1. Be4KAs3 (space group No. 123): PBEsol (remark: doubtful) average ε∞ 9.246, direction-averaged n(0) 3.041
2. Sn4Ti5Hf (space group No. 83): LDA D(E) averaged from about 0.2 eV below to about 0.2 eV above EF 0.964 states/eV per atom
3. β-Al2TiO5 (space group Cmcm): TASK theoretical VBM–CBM gap 3.85 eV
4. Zn2N (space group No. 136): r2SCAN theoretical density 6.348 g/cm³, average nearest-neighbor distance 2.047 angstrom, lattice parameter along the a axis 4.906 angstrom, c-axis length 3.147 angstrom, ⟨d⟩ from the Zn site to its 3 NNs 2.096 angstrom
5. ScHg2RbTe4 (space group No. 23): PBEsol theoretical minimum direct band gap 1.550 eV
6. Sr3PbSn2O9 (space group P-3m1), at 4 GPa: HSE06 mean atomic volume 13.5 Å³ per atom
7. RbCdInI4Br2 (space group C2), +0.75% biaxial strain in the (001) plane: HSE06 distance from iodine to the furthest atom in its first coordination sphere 3.013 angstrom, lattice strain Δd/d0 of the (001) planes -0.928 %
8. Al3CuRu2 (space group No. 123): r2SCAN elastic modulus C33 329.1 GPa, elastic modulus C44 109.3 GPa, Poisson's ratio (Hill) 0.249, vL (polycrystal) 6.770 km/s, aggregate shear-wave velocity VS 3.914 km/s, θD^el 547.4 K
9. Sb2S3 (space group No. 167): r2SCAN+rVV10 (remark: doubtful: it includes the strain energy of another functional's geometry) heat of formation -0.26 eV atom⁻¹ [observed: Sb2S3 (violet): formation enthalpy -33.9 kcal/mol]
10. Sn2SiSe3S (space group No. 8), ordered Cm structure with 33% unlike-atom pairs: r2SCAN theoretical density 4.201 g/cm³, average nearest-neighbor distance 2.374 angstrom, lattice parameter along the a axis 11.57 angstrom, unit-cell edge length b 7.712 angstrom, c-axis length 9.898 angstrom, β (conventional cell) 107.0 degrees
11. In4Al2N3As3 (space group P3m1): MACE-MPA-0 (machine-learned potential) bulk modulus K 83 GPa
12. CsCl-type FeSi, -1.5% [001] uniaxial strain: PET-OMAD-S (machine-learned potential) E_strained − E_unstrained 2.027 meV/atom, stress along the uniaxial loading direction (positive for tension) -4.372 GPa
13. Ta2Rh2In (space group I4/mmm): r2SCAN theoretical VBM–CBM gap 0.00 eV
14. RhBaO6Br (space group No. 149): MACE-MPA-0+D3(BJ) (machine-learned potential) lowest zone-centre optic mode frequency (negative when imaginary) -91.51 cm⁻¹
15. Y3Pt4As4 (space group Immm), on the lattice of Y3Ni4As4: r2SCAN D(E) averaged from about 0.4 eV below to about 0.4 eV above EF 0.349 states/eV per atom
16. Ni2Ru4Lu5La (space group No. 139): HSE06 theoretical VBM–CBM gap 0.00 eV